## N-Si2 dangling bond near the polar GaN/Si3N4 interfaces, interface 2, GaN (000-1) (N face)/amorphous Si3N4, d = 4.6 Å into the Si3N4
TASK results
remark: one site in one model; one charge is only metastable; the glass itself may hold the carrier; the defect moves or rebonds away from this site; the same calculation in HSE06 missed its lab check
Fermi level position above the GaN VBM where the stable charge state changes between +1 and 0: 0.08 eV

## an N vacancy with added 2 H near the interface of Al2O3 on GaN(0001), 6.2 Å into the GaN from interface 2, the N face, (000-1), of GaN against Al2O3
DFT-HSE06 results
remark: one site in one model; a metastable level; the passivant doesn't stay bonded at the defect; this method missed its lab check
Fermi level position above the GaN VBM where the stable charge state changes between +3 and +2: 1.73 eV

## a Ga vacancy near the interface of SiO2 on the polar faces of GaN, 3.3 Å into the GaN from interface 1, the Ga face, (0001), of GaN against SiO2, at a site bonded to 4 N
HISS results
remark: one site in one model; not converged with the cell's size; the same calculation in HSE06 missed its lab check
Fermi level position above the GaN VBM where the stable charge state changes between -1 and -2: 2.12 eV
Fermi level position above the GaN VBM where the stable charge state changes between -2 and -3: 2.69 eV